DFT results

a collision-limit estimate on ωB97M-V//PBE0-D3(BJ) with Lindemann falloff run on gas-phase reaction SiBr(CH3)3 → SiBr(CH3)2 + CH3 (remark: not checked against measurements) finished: common logarithm of an upper bound to k in s⁻¹ at 300 °C, N2 bath gas at 100 Pa = -16.8
a collision-limit estimate on PBE0-D3(BJ) with Lindemann falloff run on gas-phase reaction Ta(CH3)3Cl2 → Ta(CH3)2Cl2 + CH3 (remark: not checked against measurements) finished: common logarithm of an upper bound to k in s⁻¹ at 300 °C, N2 bath gas at 100 Pa = -3.2
transition-state theory on CCSD(T)//PBE0-D3(BJ) with Lindemann falloff run on gas-phase reaction RuO3 → RuO + O2 (remark: the same calculation in ωB97M-V missed its lab check on main-group rates; the saddle lies below the separated products; a large T1 diagnostic; spin-orbit coupling is treated only roughly; the program warned about an electronic state; the products need a change of spin) finished: common logarithm of an upper bound to k in s⁻¹ at 300 °C, N2 bath gas at 100 Pa = -31.3
a collision-limit estimate on CCSD(T)//PBE0-D3(BJ) with Lindemann falloff run on gas-phase reaction Rh(hfac)(CO)2 → Rh(hfac)(CO) + CO, hfac: hexafluoroacetylacetonate (remark: not checked against measurements) finished: common logarithm of an upper bound to k in s⁻¹ at 300 °C, N2 bath gas at 100 Pa = -1.6
a collision-limit estimate on ωB97M(2)//PBE0-D3(BJ) with Lindemann falloff run on gas-phase reaction Al(dmap)(CH3)2 → Al(CH3)2 + dmap, dmap: 1-dimethylamino-2-propoxide (remark: not checked against measurements) finished: common logarithm of an upper bound to k in s⁻¹ at 300 °C, N2 bath gas at 100 Pa = -32.3
a collision-limit estimate on PBE0-D3(BJ) with Lindemann falloff run on gas-phase reaction Al(CH3CH(CH2)CH3)2(hfac) → Al(CH3CH(CH2)CH3)(CH3CHCH2)(hfac) + CH3, hfac: hexafluoroacetylacetonate (remark: not checked against measurements) finished: common logarithm of an upper bound to k in s⁻¹ at 300 °C, N2 bath gas at 100 Pa = -4.3
a collision-limit estimate on CCSD(T)//PBE0-D3(BJ) with Lindemann falloff run on gas-phase reaction WO2Br → WOBr + O (remark: not checked against measurements) finished: common logarithm of an upper bound to k in s⁻¹ at 300 °C, N2 bath gas at 100 Pa = -47.6
a collision-limit estimate on ωB97M(2)//PBE0-D3(BJ) with Lindemann falloff run on gas-phase reaction AlH2(iPr-amd) → AlH2(CH3CH(CH3)NC(CH3)NCHCH3) + CH3, iPr-amd: N,N'-diisopropylacetamidinate (remark: not checked against measurements; a structure keeps a stray imaginary mode) finished: common logarithm of an upper bound to k in s⁻¹ at 300 °C, N2 bath gas at 100 Pa = -10.8
a collision-limit estimate on ωB97M(2)//PBE0-D3(BJ) with Lindemann falloff run on gas-phase reaction HCHO → HCO + H (remark: not checked against measurements) finished: common logarithm of an upper bound to k in s⁻¹ at 300 °C, N2 bath gas at 100 Pa = -22.2
a collision-limit estimate on ωB97M-V//PBE0-D3(BJ) with Lindemann falloff run on gas-phase reaction MoOBr4 → MoOBr3 + Br (remark: not checked against measurements; unsure, as CCSD(T) disagrees) finished: common logarithm of an upper bound to k in s⁻¹ at 300 °C, N2 bath gas at 100 Pa = 4.3
transition-state theory on PBE0-D3(BJ) with Lindemann falloff run on gas-phase reaction Ru(Me-amd)2(CO)2 → RuH(Me-amd)(CO)2 + CH3NC(CH3)NCH2, Me-amd: N,N'-dimethylacetamidinate (remark: the same calculation in ωB97M-V missed its lab check on main-group rates; the saddle lies below the separated products; a bond opens before this saddle, over an unknown barrier) finished: common logarithm of an upper bound to k in s⁻¹ at 300 °C, N2 bath gas at 100 Pa = 1.0
a collision-limit estimate on ωB97M-V//PBE0-D3(BJ) with Lindemann falloff run on gas-phase reaction RuF3 → RuF2 + F (remark: not checked against measurements; spin-orbit coupling is treated only roughly) finished: common logarithm of an upper bound to k in s⁻¹ at 300 °C, N2 bath gas at 100 Pa = -15.5
a collision-limit estimate on CCSD(T)//PBE0-D3(BJ) with Lindemann falloff run on gas-phase reaction Cu(hfac)(vtms) → Cu(hfac) + vtms, hfac: hexafluoroacetylacetonate, vtms: vinyltrimethylsilane, SiC5H12 (remark: not checked against measurements) finished: common logarithm of an upper bound to k in s⁻¹ at 300 °C, N2 bath gas at 100 Pa = 2.4
a collision-limit estimate on CCSD(T)//PBE0-D3(BJ) with Lindemann falloff run on the gas-phase reaction Ru(Me-amd)2(CO)2 → Ru(Me-amd)2(CO) + CO, Me-amd: N,N'-dimethylacetamidinate (remark: not checked against measurements) finished: common logarithm of an upper bound to k in s⁻¹ at 300 °C, N2 bath gas at 100 Pa = 3.3
a collision-limit estimate on PBE0-D3(BJ) with Lindemann falloff run on gas-phase reaction ZrCl3 → ZrCl2 + Cl (remark: not checked against measurements; a ground state's spin is unsure) finished: common logarithm of an upper bound to k in s⁻¹ at 300 °C, N2 bath gas at 100 Pa = -31.9
a collision-limit estimate on PBE0-D3(BJ) with Lindemann falloff run on gas-phase reaction CH3NCO → CH3 + NCO (remark: not checked against measurements) finished: common logarithm of an upper bound to k in s⁻¹ at 300 °C, N2 bath gas at 100 Pa = -17.9
a collision-limit estimate on CCSD(T)//PBE0-D3(BJ) with Lindemann falloff run on gas-phase reaction PtF4 → PtF3 + F (remark: not checked against measurements; the program warned about an electronic state; spin-orbit coupling is treated only roughly) finished: common logarithm of an upper bound to k in s⁻¹ at 300 °C, N2 bath gas at 100 Pa = -7.5
a collision-limit estimate on PBE0-D3(BJ) with Lindemann falloff run on gas-phase reaction AlBrI2 → AlI2 + Br (remark: not checked against measurements) finished: common logarithm of an upper bound to k in s⁻¹ at 300 °C, N2 bath gas at 100 Pa = -21.6
a collision-limit estimate on ωB97M(2)//PBE0-D3(BJ) with Lindemann falloff run on gas-phase reaction SiH3OCH3 → SiH2OCH3 + H (remark: not checked against measurements) finished: common logarithm of an upper bound to k in s⁻¹ at 300 °C, N2 bath gas at 100 Pa = -18.3
a collision-limit estimate on PBE0-D3(BJ) with Lindemann falloff run on the gas-phase reaction Ru(CO)5 → Ru(CO)4 + CO (remark: not checked against measurements) finished: common logarithm of an upper bound to k in s⁻¹ at 300 °C, N2 bath gas at 100 Pa = 4.4
a collision-limit estimate on PBE0-D3(BJ) with Lindemann falloff run on gas-phase reaction Ru(cymene)(chd) → Ru(cyclo[C(CH3)CHCHC(CHCH3)CHCH])(chd) + CH3, chd: 1,3-cyclohexadiene, cymene: p-cymene (remark: not checked against measurements) finished: common logarithm of an upper bound to k in s⁻¹ at 300 °C, N2 bath gas at 100 Pa = -9.2
a collision-limit estimate on ωB97M(2)//PBE0-D3(BJ) with Lindemann falloff run on gas-phase reaction Ir(CH2CHCHCH2)Cp → IrCp + CH2CHCHCH2 (remark: not checked against measurements; the products need a change of spin) finished: common logarithm of an upper bound to k in s⁻¹ at 300 °C, N2 bath gas at 100 Pa = -24.0
a collision-limit estimate on CCSD(T)//PBE0-D3(BJ) with Lindemann falloff run on gas-phase reaction BHBr2 → BHBr + Br (remark: not checked against measurements) finished: common logarithm of an upper bound to k in s⁻¹ at 300 °C, N2 bath gas at 100 Pa = -26.2
a collision-limit estimate on ωB97M(2)//PBE0-D3(BJ) with Lindemann falloff run on gas-phase reaction WO2I2 → WOI2 + O (remark: not checked against measurements) finished: common logarithm of an upper bound to k in s⁻¹ at 300 °C, N2 bath gas at 100 Pa = -44.6